{"compound": "H at the Σ11 (332)[1-10] symmetric tilt grain boundary in bcc Mo", "system": "one solute atom per 0.93 nm²", "method": "DFT-r2SCAN", "remark": "not checked against measurements", "surface segregation energy from an interstitial site in bulk Mo, solute at its most stable site on either fracture surface (negative if bound) [eV]": -1.41}